Calculated properties

HSE06 predicts that LiScTi2O6 in R3 has a theoretical Eg^dir of 5.28 eV.

HSE06 gives calcium-ferrite-type CaGa2O4 in Pnma a theoretical Eg^dir of 5.19 eV, a theoretical SOC-corrected band gap of 5.10 eV, a ρ of 5.63 g/cm^3 and a ΔE vs. competing phases of 43 meV/atom.

HSE06 gives KSrSiTe3 in P21/c a theoretical Eg^dir of 2.82 eV and a theoretical SOC-corrected band gap of 2.60 eV.

Experiment gives InSe (layered) a smallest direct gap of 1.42 eV (optical). Experiment gives InSe (phase not stated) a band gap of 1.32 eV (0 K). HSE06 predicts that InSe in R-3m has a theoretical Eg^dir of 1.11 eV and a theoretical SOC-corrected band gap of 1.08 eV.

HSE06 predicts that Ga16V2O29 in P321 has a theoretical Eg^dir of 4.77 eV and a theoretical SOC-corrected band gap of 4.77 eV.

HSE06 gives CuGaCl4 in P-43n a theoretical Eg^dir of 4.05 eV, a ρ of 2.17 g/cm^3 and a ΔE vs. competing phases of -45 meV/atom.

r²SCAN gives InAlS2 in C2/c a theoretical Eg^dir of 1.99 eV.

r²SCAN predicts that Ga2P3N7 in P21212 has a theoretical Eg^dir of 2.77 eV.

HSE06 predicts that In2GaAlSb4 in I-4 has a theoretical Eg^dir of 0.85 eV and a ρ of 5.29 g/cm^3.

HSE06 predicts that Na4Ag2MnCl8 in P4/nmm has a theoretical Eg^dir of 3.68 eV.

HSE06 gives ScNiAs in F-43m a theoretical Eg^dir of 1.63 eV and a theoretical SOC-corrected band gap of 0.68 eV.

HSE06 gives Zn9Se8Cl2 in P42/nmc a theoretical Eg^dir of 2.66 eV.